DFT results

1. amorphous SiO<sub>2</sub> with 4.1 OH/nm², H2 adsorbed on a full inhibitor layer of HCOOH (bound by HCOOH + OH* → CHO2* + H2O; 4.1 per nm²), lateral cell area: 1.45 nm²: transition-state theory on HSE06-D3(BJ)//r2SCAN+rVV10 (remark: r2SCAN+rVV10 missed its lab check on layers' densities and losses; one patch of a glass that a learned potential made; the slab has a lower form) molecular desorption activation energy from the local Arrhenius slope at 250 °C 0.02 eV, base-10 logarithm of the rate constant for desorption of the intact molecule in s⁻¹ at 150 °C 12.4, base-10 logarithm of the rate constant for desorption of the intact molecule in s⁻¹ at 250 °C 12.5, base-10 logarithm of the rate constant for desorption of the intact molecule in s⁻¹ at 350 °C 12.5, base-10 logarithm of the rate constant for desorption of the intact molecule in s⁻¹ at 450 °C 12.5